When gaseous Al(Me-amd)I2 (Me-amd: N,N'-dimethylacetamidinate) is calculated with PBE0-D3(BJ), the shortest bond length from the central Al to a ligand N atom is 1.894 Å, the longest Al-N bond length from the central atom to a ligand is 1.897 Å, the Al-L bond length (L = I donor atom, central Al) is 2.493 Å, the intrinsic atomic orbital charge of the central Al atom is 0.77 e and the QTAIM charge on the central Al atom is 2.34 e.
We ran transition-state theory with Eckart tunneling on ωB97M-V//ωB97X-D3(BJ) on the gas-phase reaction MoCl5 + Si(OCH3)(OSiH3)3 → Mo(CH3O)Cl4 + SiCl(OSiH3)3 (second reactant: a molecular model of a methoxy group; surface modeled: silica) (remark: not checked against measurements) and found that its log10 k_HPL at 100 °C (k in cm³/molecule/s) is -22.7, its log10 k_HPL at 200 °C (k in cm³/molecule/s) is -21.7, its log10 k_HPL at 300 °C (k in cm³/molecule/s) is -20.9 and its log10 k_HPL at 400 °C (k in cm³/molecule/s) is -20.4.
We ran PBEsol ΔSCF on HSE06 geometries on a Hf atom (bonded to 7 O at 2.03 to 2.22 Å; 6.1 Å into the amorphous Hf0.5Zr0.5O2 from the interface) in a stack of non-crystalline Hf0.5Zr0.5O2 layer over a non-crystalline SiO2 underlayer (remark: atoms' shifts narrowly missed their lab check; one small model of the interface; the frozen core made Hf's shifts 21% too large in test molecules) and found that its Hf 4f binding energy shift relative to the average inside the amorphous Hf0.5Zr0.5O2 is -0.10 eV, its initial-state contribution to the Hf 4f core-level shift relative to the mean line inside the amorphous Hf0.5Zr0.5O2 is -0.10 eV and its final-state contribution to the Hf 4f core-level shift relative to the mean line inside the amorphous Hf0.5Zr0.5O2 is 0.00 eV.
When a C atom (bonded to 3 H and C; one of 4 alike) of gaseous bis(diethylamino)silane (SiH2(NEt2)2) (isolated molecule) is calculated with PBEsol ΔSCF on r²SCAN+rVV10 geometries, the carbon 1s ionisation energy referred to the vacuum level and calibrated against one measured line is 290.22 eV and the XPS chemical shift of C 1s vs. C bonded to 4 H in CH4(g) is -0.62 eV.